{"compound": "Ti₃MoCo₂Si₂Ge", "space_group": "Pm, no. 6", "method": "BEEF-vdW", "remark": "doubtful: the cell and its end members may not have kept one structure", "formation energy referenced to the Amm2 phases of Ti₃MoCo₂Si₃ and Ti₃MoCo₂Ge₃ [meV atom⁻¹]": -16.57}